Within HSE06, a Cl dopant on an O site paired with a Zn dopant on a Ga site in β-gallium oxide (in its lowest form at each charge) (remark: the supercell may bias an open shell's anisotropy; a charge isn't stable at this strain; not checked against measurements) is found to have a ΔE_form (-2% biaxial strain, (001) plane, q = +1, E_F at VBM) of 460 meV.